First-principles data

Compound	Method	Remark	Result	experimental value
PbTi3O7 (001) grown on HfS2 (0001)	r2SCAN+rVV10 with HSE06 band edges	-	VBO (PbTi3O7 relative to HfS2) 0.30 eV; CBO (PbTi3O7 relative to HfS2) 1.74 eV	-
Fdd2 Sr3As4(010) on Pm-3m SrTiO3(110)	r2SCAN+rVV10 with HSE06 band edges	-	VBO (Sr3As4 relative to SrTiO3) 3.00 eV; CBO (Sr3As4 relative to SrTiO3) 0.80 eV	-
InGaAs2 (112) [zincblende (110)] grown on CdSnAs2 (110), lattice match 3	r2SCAN+rVV10 with HSE06 band edges	not checked against measurements	VBO (InGaAs2 relative to CdSnAs2) -0.01 eV; CBO (InGaAs2 relative to CdSnAs2) 0.36 eV	-
I-42d CuGaS2(110) on C2/m AlNbO4(110)	r2SCAN+rVV10 with HSE06 band edges	-	VBO (CuGaS2 relative to AlNbO4) 2.91 eV; CBO (CuGaS2 relative to AlNbO4) -0.02 eV	-
AlAs (110) grown on SiSe2 (010)	r2SCAN+rVV10 with HSE06 band edges	-	VBO (AlAs relative to SiSe2) 0.53 eV; CBO (AlAs relative to SiSe2) -0.14 eV	-
Pca21 ZrO2(100) on I4/mmm Ba2ZrS4(001)	r2SCAN+rVV10 with HSE06 band edges	-	VBO (ZrO2 relative to Ba2ZrS4) -2.02 eV; CBO (ZrO2 relative to Ba2ZrS4) 2.12 eV	-
CaCrO4 (100) grown on CrGeTe3 (0001)	r2SCAN+rVV10 with HSE06 band edges	-	VBO (CaCrO4 relative to CrGeTe3) -3.35 eV	-
F-43m InAs(110) on F-43m GaSb(110)	r2SCAN+rVV10	-	VBO (InAs relative to GaSb) -0.59 eV	the interface of GaSb with InAs: valence band offset 0.52 eV (in size)
I41/amd TiO2(101) on P-3m1 HfS2(0001)	r2SCAN+rVV10 with HSE06 band edges	-	VBO (TiO2 relative to HfS2) -1.58 eV; CBO (TiO2 relative to HfS2) 0.16 eV	-
Sr2TiO4 (001) grown on Ba2CaWO6 (110)	r2SCAN+rVV10 with HSE06 band edges	-	VBO (Sr2TiO4 relative to Ba2CaWO6) 0.44 eV; CBO (Sr2TiO4 relative to Ba2CaWO6) -0.27 eV	-
NiCl2 (0001) grown on BaTe (100)	r2SCAN+rVV10 with HSE06 band edges	-	VBO (NiCl2 relative to BaTe) -2.99 eV; CBO (NiCl2 relative to BaTe) -0.80 eV	-
RbLaSe2 (10-14) grown on tetragonal PbTiO3 (100)	r2SCAN+rVV10 with HSE06 band edges	-	VBO (RbLaSe2 relative to PbTiO3) 1.29 eV; CBO (RbLaSe2 relative to PbTiO3) 1.30 eV	-
F-43m InAs(110) on F-43m InP(110)	r2SCAN+rVV10	-	VBO (InAs relative to InP) 0.36 eV	-
PrSF (001) grown on Li2S (111)	r2SCAN+rVV10 with HSE06 band edges	4f levels left out	VBO (PrSF relative to Li2S) -1.02 eV; CBO (PrSF relative to Li2S) -3.26 eV	-
Si (110) grown on Si3Ge (112) [diamond structure (110)]	r2SCAN+rVV10	not checked against measurements	VBO (Si relative to Si3Ge) -0.25 eV; CBO (Si relative to Si3Ge) 0.04 eV	the interface of Si with Si0.75Ge0.25: valence band offset 180 meV (Si0.75Ge0.25's edge is the higher, film, strained, on unstrained Si (y = 0), error 60 meV, in situ x-ray photoemission), conduction band offset 0 eV (in size, film, strained, on unstrained Si (y = 0), error 60 meV, in situ x-ray photoemission)
MgSiAs2 (101) grown on Sb2Se3 (100)	r2SCAN+rVV10 with HSE06 band edges	-	VBO (MgSiAs2 relative to Sb2Se3) 0.49 eV; CBO (MgSiAs2 relative to Sb2Se3) 0.90 eV	-
ferroelectric orthorhombic HfO2 (110) grown on HfS3 (001)	r2SCAN+rVV10 with HSE06 band edges	-	VBO (HfO2 relative to HfS3) -0.02 eV; CBO (HfO2 relative to HfS3) 4.08 eV	-
InGaAs2 (112) [zincblende (110)] grown on ZnSnAs2 (110), lattice match 2	r2SCAN+rVV10 with dielectric-dependent hybrid r2SCAN band edges	not checked against measurements	VBO (InGaAs2 relative to ZnSnAs2) -0.02 eV; CBO (InGaAs2 relative to ZnSnAs2) -0.06 eV	-
Pnma SrCaSi(100) on F-43m GaN(110)	r2SCAN+rVV10 with HSE06 band edges	-	VBO (SrCaSi relative to GaN) 1.91 eV; CBO (SrCaSi relative to GaN) -0.26 eV	-
KN3 (001) grown on PbSe (100)	r2SCAN+rVV10 with HSE06 band edges	-	VBO (KN3 relative to PbSe) -2.49 eV	-
cubic C (100) grown on TlAlF4 (001)	r2SCAN+rVV10 with HSE06 band edges	-	VBO (C relative to TlAlF4) 0.61 eV; CBO (C relative to TlAlF4) 0.65 eV	-
InGaP2 (112) [zincblende (110)] grown on ZnSnAs2 (110), lattice match 3	r2SCAN+rVV10	not checked against measurements	VBO (InGaP2 relative to ZnSnAs2) -0.47 eV; CBO (InGaP2 relative to ZnSnAs2) 0.64 eV	-
I-42d ZnSnP2(110) on Fd-3m Si(110)	r2SCAN+rVV10 with HSE06 band edges	not checked against measurements	VBO (ZnSnP2 relative to Si) -0.20 eV; CBO (ZnSnP2 relative to Si) 0.40 eV	-
AgInSe2 (101) grown on AgInS2 (101)	r2SCAN+rVV10 with HSE06 band edges	not checked against measurements	VBO (AgInSe2 relative to AgInS2) 0.36 eV; CBO (AgInSe2 relative to AgInS2) -0.21 eV	-